Calculated properties

r2SCAN with HSE06 band edges run on GeSi3 in P-4m2, As on Si's site, an ordered alloy, on the 2g site with 2 Si + 2 Ge neighbours at a mean 2.38 Å, in the growth that favours it most, with chemical potentials relative to the elements of -0.24 eV for As and 0 eV for Si (remark: not checked against measurements) finished: formation energy in the +1 charge state with the Fermi level at the valence band maximum = -0.09 eV, formation energy with the Fermi level at midgap = 0.37 eV
r2SCAN+rVV10 run on Ce-doped antipolar orthorhombic Pbca ZrO2 with 9.38% of the cation sites occupied by Ce, stress-free, one quasi-random Zr29Ce3O64 cell (remark: not checked against measurements) finished: total energy difference with respect to the polar Pca2_1 polymorph = -8.1 meV per formula unit
r2SCAN-D4//ωB97X-D3(BJ) run on gaseous RuBr4⁻, quartet, anion of: ruthenium tetrabromide (remark: a ground state's spin is unsure) finished: ΔE(quartet → sextet) excluding zero-point energy = -0.05 eV, change in electronic energy from quartet to doublet = 0.44 eV
r2SCAN+rVV10 run on Hf(OEt)4 adsorbed on hydroxylated α-Al2O3(0001), with 15.3 bridging OH per nm², coverage 0.73 per nm², intact finished: net charge of the adsorbed species by Bader partitioning = 0.01 e, ΔE_vac on adsorption = -0.19 eV
LC-ωPBE-D3(BJ)/SMD//B3LYP-D4 run on the aqueous cleavage of the Si-O bond of SiF3-OSi(OH)F2 (a cluster model of SiO2) by HF2⁻, 3 further explicit waters, etchant at 1 mol/L, an alternative to the lowest path found, associative path (remark: this method missed its lab check; rough, as a constrained structure stands in for a saddle) finished: maximum Gibbs energy rise from the reactants or any minimum to a later transition state at 25 °C = 33.2 kJ/mol
ωB97M-V//r2SCAN+rVV10 run on HfBr4 on NH2/OH/NH-terminated amorphous Si2N2O (1.7/3.4/3.4 groups per nm²), coverage 0.85 per nm², intact (remark: not checked against measurements; one small patch, and a learned potential made the glass; the surface is metastable, as it has a lower form) finished: energy of adsorption, negative when adsorption is favorable = -1.89 eV
DFT-r2SCAN run on H interstitial near the interface of fully strained Al0.5Ga0.5N on GaN(0001), 2.4 Å into the Al0.5Ga0.5N from interface 1, the Ga face, (0001), of GaN against Al0.5Ga0.5N, bonded to 1 N at charge +1, bonded to 2 Al + 1 Ga at charge -1 (remark: one site in one model; its depth differs with its charge; the same calculation in HSE06 missed its lab check) finished: ε(+1/-1) − E_VBM, GaN = 2.19 eV
DFT-r2SCAN run on regular Al-O bond near the interface of orthorhombic Hf0.5Zr0.5O2(100) on amorphous Al2O3, 1.1 Å into the amorphous Al2O3 from interface 1, total charge 0, reaction: Al-O + H2 → Al-H + H-O (remark: one path at one site in one model; an end point may not be fully relaxed; not checked against measurements) finished: initial-state energy, E_IS, with the lone neutral site and H2 in the gas phase as the energy zero = 1.90 eV, E_TS − E(site⁰) − E(H2, gas) = 2.61 eV, energy of the reaction-path end point relative to the neutral site and H2 at infinite separation = 2.22 eV
DD-RSH-CAM run on rhombohedral GeTe, Ir(Ge) (remark: a further charge may be stable; this method missed its lab check) finished: maximum stable charge state = 1 e, lower end of the stable charge-state range = -3 e
rev-vdW-DF2//r2SCAN+rVV10 run on bare Mo(110), MoO2Cl2 adsorbed on a full inhibitor layer of butylphosphonic acid (bound by BuPO3H2 → PC4H10O3* + ½ H2; 5.9 per nm²), 1.54 nm² cell (remark: not checked against measurements; the adsorbed precursor is ionized, so this holds only at about one per cell) finished: molecular adsorption energy, E(surface + molecule) − E(surface) − E(molecule) = -0.65 eV
transition-state theory on CCSD(T)//PBE0-D3(BJ) run on the gas-phase reaction ZrCl3(NEt2) → ZrCl3(NHEt) + C2H4 (remark: not checked against measurements) finished: log10 of the high-pressure-limit rate constant in s⁻¹ at 200 °C = -20.3, log10 of the high-pressure-limit rate constant in s⁻¹ at 300 °C = -14.3, log10 of the high-pressure-limit rate constant in s⁻¹ at 400 °C = -10.1
PBEsol on HSE06 geometries run on zinc blende GaAs in F-43m, No. 216, V(As)-H(i), charge +1, spin 1/2, about Cs symmetry, nucleus: Ga with 3 As at 2.46 to 2.48 Å and 1 H at 2.79 Å, with the most spin (remark: this charge is never the stable one; the isotropic part lacks core polarization) finished: isotropic hf interaction constant a of ⁶⁹Ga = 1153 MHz, ⁶⁹Ga anisotropic hyperfine parameter b (A∥ = a + 2b) = 54.1 MHz
r2SCAN+rVV10//rev-vdW-DF2 run on Al(N,N'-dimethylacetamidinate)(CH3)2 fragment on Al/Sc-terminated Al3Sc(111), Me-amd: N,N'-dimethylacetamidinate (remark: the same calculation in rev-vdW-DF2 missed its lab check on binding energies) finished: free energy of adsorption with harmonic vibrational contributions at 200 °C and 10 Pa = 0.30 eV, free energy of adsorption with harmonic vibrational contributions at 300 °C and 10 Pa = 0.64 eV, free energy of adsorption with harmonic vibrational contributions at 400 °C and 10 Pa = 0.98 eV
rev-vdW-DF2 run on the reaction CH3CH(CH3)NH* → CH3CH(CH3)N* + H* on Al/Ni-terminated NiAl(110) (remark: this method missed its lab check) finished: reaction barrier measured from the adsorbed reactant = 0.88 eV
PBEsol on rescaled r2SCAN geometries run on orthorhombic TiSi2 in Fddd, No. 70, self-supporting film (orientation (001), thickness 1.7 nm), with a the shortest axis and c the longest, 8 atomic layers, with 5.1 H atoms/nm² adsorbed in an ordered layer on the top face (remark: this method missed its lab check on elements' work functions) finished: mean work function φ (upper and lower surfaces) = 3.82 eV
transition-state theory on r2SCAN+rVV10 with PBEsol's prefactor run on lone Ti adatom on a single pseudomorphic Ti layer supported on Ta(110) (remark: not checked against measurements; functionals disagree on its spin; the added element's arrangement is assumed) finished: adatom hop rate per path along the easy diffusion direction at 25 °C = 6.5e+09 s⁻¹, adatom hop rate per path along the easy diffusion direction at 100 °C = 2.2e+10 s⁻¹, adatom hop rate per path along the easy diffusion direction at 250 °C = 8.5e+10 s⁻¹
r2SCAN+rVV10 run on hydroxylated bixbyite In2O3(111), with 3.4 bridging OH per nm², reaction O-H* + In(NMe2)3 → O-In(NMe2)2* + HNMe2 (first ligand exchange), 1.78 nm² cell (remark: not checked against measurements) finished: adsorption energy before reaction (negative if bound) = -3.31 eV, reaction energy at the most stable site found, from separated reactants to separated products = -2.28 eV
r2SCAN-D4//ωB97X-D3(BJ) run on gaseous SnClI3, name: chlorotriiodotin (remark: not checked against measurements; probably a little low, as the bonds to iodine come out too short) finished: electron affinity (vertical) = 1.81 eV, negative-ion vertical detachment energy = 3.18 eV
DFT-r2SCAN run on amorphous InGaZnO_x (In/Ga/Zn molar ratio 1/3/6), Zn atom (bonded to 4 O; 3.80 Å from the defect) at interstitial H (charge +1; as a hydroxyl; nearest metals Zn at 2.4 Å, Ga at 2.5 Å, Zn at 2.6 Å, Zn at 2.8 Å and Zn at 2.9 Å) (remark: not checked against measurements; a learned potential made the glass; without the cell's charged background, about 0.2 eV higher per unit of positive charge; with the core hole its sign may differ) finished: Zn 1s binding energy shift without final-state effects, relative to the Zn average in the defect-free film = -0.11 eV, initial-state Zn 1s core-level shift (CLS) from the same atom's binding energy in the pristine structure = -0.04 eV
transition-state theory on rev-vdW-DF2//r2SCAN+rVV10 run on hydrogen-passivated (2×1) reconstruction of the germanium (001) surface, outside the reaction site, reaction SiHCl3(g) → SiHCl2* + Cl* (dissociative adsorption) at the two atoms of one dimer (bare Ge and bare Ge), 2.56 nm² cell (remark: r2SCAN+rVV10 missed its lab check on barriers) finished: log10 r (r in s⁻¹ per free site), from the gas phase at 1 Torr and 300 °C = -0.4, log10 r (r in s⁻¹ per free site), from the gas phase at 1 Torr and 400 °C = -0.2, log10 r (r in s⁻¹ per free site), from the gas phase at 1 Torr and 500 °C = 0.0, log10 of the rate constant in s⁻¹ from the adsorbed state at 300 °C = 8.0, log10 of the rate constant in s⁻¹ from the adsorbed state at 400 °C = 8.5, log10 of the rate constant in s⁻¹ from the adsorbed state at 500 °C = 8.9
rev-vdW-DF2//r2SCAN+rVV10 run on clean Ru(0001), reaction Ru(chd)(CO)3 → Ru(chd)(CO)2* + CO* (Ru(chd)(CO)3 = tricarbonyl(1,3-cyclohexadiene)ruthenium) at a full inhibitor layer of butanethiol (bound by BuSH → C4H9S* + ½ H2; 5.7 per nm²), less one molecule per cell,, 1.57 nm² cell (remark: not checked against measurements; other bonds change too; the inhibitors move aside, over an unknown barrier; the top may be a constrained point on the way into the layer) finished: apparent barrier (transition state vs. separated reactants) = 1.29 eV, inhibitor-induced shift in transition-state energy (inhibited minus uninhibited surface, each at its best site) = 4.73 eV
r2SCAN+rVV10 on rescaled rev-vdW-DF2 geometries run on Ru in place of one Si atom in the top plane of the Si-terminated hexagonal MoSi2(10-11) surface (remark: the same calculation in rev-vdW-DF2 missed its lab check on pure metals; metastable, as a structure with a displaced host atom lies lower) finished: E_sub (Ru replacing Si, solid Ru and Si as references) = 1.79 eV, impurity segregation energy, E(this site) − E(same site type 4.5 Å deep) = -0.50 eV
DFT-HSE06 run on β-Ga2O3, C(O), charge +3, spin 1/2, on the O site with 3 Ga at a mean 1.91 Å, about C1 symmetry, nucleus: O with 1 C at 1.40 Å and 2 Ga at 1.95 to 2.04 Å, 1.4 Å from the atom with the most spin (remark: this charge is never the stable one) finished: atomic p spin population ρ_p (PAW sphere) = 0.065 electrons
transition-state theory on optB88-vdW//r2SCAN+rVV10 run on amorphous MoO3 with 4.1 OH per nm² (a model of molybdenum's native oxide), reaction O-H* + Mo(NMe2)4 → O-Mo(NMe2)3* + HNMe2 (Mo(NMe2)4 = tetrakis(dimethylamido)molybdenum), 1.46 nm² cell, gas at 10 Pa (remark: r2SCAN+rVV10 missed its lab check on sticking probabilities; a higher saddle may lie on the way; a structure isn't fully relaxed; an unconfirmed saddle; one patch of a glass that a learned potential made) finished: k_B T² d ln k/dT for the reaction from the adsorbed state at 250 °C = 0.88 eV, log10 of the rate constant from the adsorbed state in s⁻¹ at 250 °C = 3.3, log10 of the fraction of impinging molecules that react at 250 °C = 0.0